{"compound": "bare Cu(100)", "system": "ordered monolayer of the thiol C11H22S (R-SH → RS* + ½ H2, R = undec-10-enyl), 3.94 molecules per nm², 1 per cell", "method": "BEEF-vdW on rev-vdW-DF2 geometries", "remark": "not checked against measurements", "work function of the uncoated surface [eV]": 4.73}